## phosphorus(V) chloride (P6₃/mmc)
r2SCAN+D4 results
lattice energy (E_latt): 54.6 kJ mol⁻¹

## CaLa₃Ni₄O₁₂ (calcium lanthanum nickel oxide) (Im3̄)
r2SCAN meta-GGA results
calculated energy gap: 0.00 eV